Computed values

When In$_{2}$GaP$_{3}$ [Cm, #8] ((001) in-plane biaxial strain of -1%) is calculated with LDA, the volume is 22.7 A^3/atom.
When InGa4Al3N8 [Cm] (+1% uniaxial strain along [001]) is calculated with PBE, the volume is 11.9 A^3/atom.
We ran r2SCAN on Sr₂RuSnO₆ [Fm3̄m, no. 225] and found that its volume is 12.9 A^3/atom.
When InGaS2 [P-3m1] is calculated with PET-OMAD-S+D3(BJ) (machine-learned potential), the volume is 22.4 A^3/atom.